DFT results

Task: estimate the ωB97M-V//ωB97X-D3(BJ) result for the gas-phase ion-pair formation e⁻ + HfCl(OMe)3 → HfCl(OMe)2⁺ + OCH3⁻ + e⁻ (remark: not checked against measurements).
Answer: thermodynamic threshold (T = 0 K) 10.18 eV

Task: estimate the PW6B95-D3(BJ)//ωB97X-D3(BJ) result for the gas-phase reaction SiCl(CH3)3 + SiF(OH)(OSiH3)2 → Si(CH3)3(OSiF(OSiH3)2) + HCl (second reactant: a molecular model of a silanol beside a fluoride; surface modeled: silica) (remark: not checked against measurements).
Answer: Δ‡H at 298 K (singlet PES, referenced to separated reactants) 99.8 kJ/mol

Task: estimate the transition-state theory on optB88-vdW//r²SCAN+rVV10 result for MoO2Cl2 adsorbed on a full inhibitor layer of hexamethyldisilazane (bound by SiMe3(NHSiMe3) + H* → SiC3H9* + SiC3H11N; 2.7 per nm²) on amorphous Al2O3 with 7.2 OH per nm² (1.11 nm² cell) (remark: not checked against measurements; one patch of a glass that a learned potential made; the slab has a lower form; with estimated vibrations).
Answer: log10 of the rate constant for non-dissociative desorption in s⁻¹ at 250 °C 12.5

Q: What does transition-state theory on PBEsol with r²SCAN+rVV10's prefactor give for a single Cu adatom on Ta(100) (remark: the same calculation in r2SCAN+rVV10 missed its lab check on barriers)?
A: The single-path hopping rate in the most favourable direction at 25 °C is 0.56 s⁻¹, the single-path hopping rate in the most favourable direction at 100 °C is 200 s⁻¹, the single-path hopping rate in the most favourable direction at 250 °C is 160000 s⁻¹ and the single-path hopping rate in the most favourable direction at 400 °C is 6.8e+06 s⁻¹.

Q: What does DFT-PBEsol give for Fe grain boundary diffusion along the Σ9 (221)[11̄0] symmetric tilt boundary in fcc Cu (remark: the same calculation in r2SCAN missed its lab check)?
A: The Q along [11̄0] (formation + migration) is 1.15 eV, the Q along [114̄] (formation + migration) is 1.16 eV, the minimum activation energy over directions, referenced to bulk diffusion is -1.01 eV and the activation energy in the easiest direction minus the bulk value, plus the segregation energy is -1.05 eV.

Task: estimate the r²SCAN+rVV10 result for the reaction Ga(CH3)3(g) → Ga(CH3)2* + CH3* (dissociative adsorption; Ga(CH3)2 goes to the N rest atom and CH3 to the Al adatom) at an adatom and the nearest rest atom (bare Al and bare N) on Al-adatom-stabilized clean AlN(0001̄)-(2×2) surface (surface supercell of 1.00 nm²) (remark: not checked against measurements).
Answer: adsorption energy before reaction (negative if bound) -2.92 eV and energy of the product relative to the separated reactants -3.53 eV

Task: estimate the DFT-r2SCAN result for wurtzite GaN with charge-compensating vacancies on 2.08% of cation sites and 2.08% of N sites (variable-cell relaxation to zero stress, Ga₄₇N₄₇ supercell) (remark: not checked against measurements).
Answer: electromechanical coupling coefficient k_t² 1.4 %

Q: What does DFT-r2SCAN give for a Zn atom (bonded to 4 O; 3.82 Å from the defect) at interstitial H (charge -1; as H on metal; nearest metals Zn at 1.7 Å, Zn at 1.8 Å, Zn at 2.2 Å, Zn at 2.7 Å and Zn at 2.9 Å) in amorphous multicomponent oxide with In, Ga and Zn cations in a mole ratio of 1:1:4 (remark: such values missed their lab check; a learned potential made the glass; usually not the lowest form at this charge; the sign means little, as η is near 1)?
A: The zinc-67 quadrupolar coupling C_Q is 10.6 MHz and the electric field gradient asymmetry parameter is 1.